When InAl5AsSb5 (P3m1) (+3% biaxial strain in the (11-20) plane) is calculated with HISS, the computed E<sub>g</sub>^dir is 1.123 eV, the strain energy per atom is 20.00 meV atom⁻¹ and the average in-plane stress (tensile positive) is 3.591 GPa. We ran DFT (LDA) on Al<sub>4</sub>InSb<sub>3</sub>As<sub>2</sub> (I-4m2) and found that its polycrystalline transverse sound velocity is 2.624 km s⁻¹ and its Debye temperature from elastic constants is 289.6 K. When Ag<sub>2</sub>PSe<sub>4</sub> (I-42m) is calculated with r2SCAN+rVV10+SOC, the cell volume per atom is 26.4 Å³/atom. We ran optB88-vdW on Hg<sub>4</sub>CsP<sub>2</sub>As (P4/mmm) and found that its lowest zone-center optical phonon frequency (negative if imaginary) is 19.43 1/cm. When PtFe<sub>5</sub> (Cmmm) is calculated with PET-OMat-S (machine-learned potential), the lowest zone-center optical phonon frequency (negative if imaginary) is 121.9 1/cm. We ran PET-OMat-S (machine-learned potential) on CuCr<sub>5</sub> (Cmmm) and found that its lowest zone-center optical phonon frequency (negative if imaginary) is 102.4 1/cm. We ran MACE-MPA-0+D3(BJ) (machine-learned potential) on CaOCl (C2/m) and found that its arithmetic mean of the Voigt and Reuss shear moduli is 20.34 GPa, its Young's modulus E in the Hill approximation is 51.76 GPa and its Poisson's ratio from the Hill-averaged bulk and shear moduli is 0.273. When CaNbSbO6 (Cm) is calculated with DFT-r2SCAN, the lowest zone-center optical phonon frequency (negative if imaginary) is 136.9 1/cm, the mean high-frequency relative permittivity is 3.761 and the direction-averaged n(0) is 1.939. When PbO (Pnma) is calculated with r2SCAN+rVV10, the lattice constant a is 12.05 Å, the b-axis length is 3.494 Å, the unit cell dimension c is 3.567 Å, the crystal density is 9.873 g/cc, the avg. NN distance r<sub>NN</sub> is 2.218 Å and the minimum first-shell coordination distance d<sub>min</sub> of Pb is 2.218 Å. As measured, PbO (phase not stated) has a density of 9.53 g/cm³. We ran DFT-HSE06 on Pt2AgZn (Pmm2) and found that its computed band-gap energy is 0.00 eV. When AlCoCuTi (F-43m) (on the lattice of TiIrCoAl) is calculated with PET-OMat-S (machine-learned potential), the lowest zone-center optical phonon frequency (negative if imaginary) is 105.0 1/cm. When Ba2MgTe2F2 (P-4m2) is calculated with DFT-PBEsol, the computed band-gap energy is 2.33 eV. When Sr<sub>2</sub>SSe (P4/mmm) (-0.75% biaxial strain in the (110) plane) is calculated with DFT-r2SCAN, the cell volume per atom is 28.9 Å³/atom. When NiIrCaP<sub>2</sub> (I-4m2) is calculated with MACE-MPA-0 (machine-learned potential), the formation energy is -0.77 eV atom⁻¹. When HgMgS<sub>2</sub> (Pmc2<sub>1</sub>) is calculated with WC, the computed band-gap energy is 1.12 eV. We ran DFT-r2SCAN on LiAgSrGe<sub>2</sub> (I-4m2) and found that its formation energy is -0.47 eV atom⁻¹. When TaS<sub>2</sub> (R-3m) (-2.4% biaxial strain in the (0001) plane) is calculated with r2SCAN+D3(BJ), the lattice constant a is 3.281 Å, the unit cell dimension c is 18.30 Å, the crystal density is 7.156 g/cc, the avg. NN distance r<sub>NN</sub> is 2.450 Å, the minimum first-shell coordination distance d<sub>min</sub> of S is 2.450 Å and the maximum distance from S to its first-shell neighbors is 2.450 Å. Experiment gives unstrained TaS2 (phase not stated) a density of 6.86 g/cm³. When Mn<sub>2</sub>SrF<sub>6</sub> (P-31m) is calculated with DFT-PBEsol, the net magnetization is 1.11 μ_B/atom. When Pb<sub>2</sub>O<sub>3</sub> (P2<sub>1</sub>/c) (at 4 GPa) is calculated with DFT-r2SCAN, the maximum distance from Pb to its first-shell neighbors is 2.942 Å and the volume change is -4.357 %. We ran rev-vdW-DF2 on NbWS2Te2 (P3m1) and found that its DOS near E<sub>F</sub> (about ±0.2 eV) is 0.629 states/eV per atom. When cubic CaSiO<sub>3</sub> perovskite (+1% uniaxial strain along [001]) is calculated with DFT-PBEsol, the strain energy per atom is 0.711 meV atom⁻¹ and the uniaxial tensile stress (negative in compression) is 2.726 GPa. When Al<sub>3</sub>InAs<sub>4</sub> (P3m1) is calculated with SOGGA, the formation energy is -0.28 eV atom⁻¹. We ran DFT-r2SCAN on Sn<sub>2</sub>Si<sub>3</sub> (R-3m) and found that its cell volume per atom is 25.7 Å³/atom. When LiCuZnSnS2Se2 (P1) is calculated with DFT-r2SCAN, the electron effective mass m* is 0.18 m₀.